First-principles data

- ordered Sc2S0.5Se1.5Te, arsenic replacing tellurium (As_Te) in a sheet, 1-in-4 replacement: DFT (r2SCAN) (remark: doubtful) work function 5.92 eV
- C11b WSi2, (001) slab, 11.8 Å thin film: DFT-PBE work function 4.50 eV; vs measured: WSi2 (I4/mmm): work function = 4.7 eV (approximate mid-value of reported values)
- TiAs2 (No. 58), (010) slab, 9.8 Å thin film: DFT (r2SCAN) work function 4.79 eV
- Ti, (0001) thin film, thickness ≈ 12 Å: DFT-PBEsol work function 4.56 eV
- Pd2GeSi (Pmn21), (100) surface, 3.5 Å film: DFT-PBE work function 4.64 eV
- Ru, (0001) slab, 8.6 Å thin film: r2SCAN+rVV10 work function 5.13 eV; vs measured: work function = 5.52 eV (single crystal, (0001) face, photoemission)
- α-Ca, (110) slab, 5.9 Å thin film: DFT-PBE work function 2.79 eV; vs measured: Ca (Fm-3m): work function = 2.87 eV (photoelectric)
- L12 Ni3Mn, (111) slab, 8.1 Å thin film: DFT-PBE work function 4.82 eV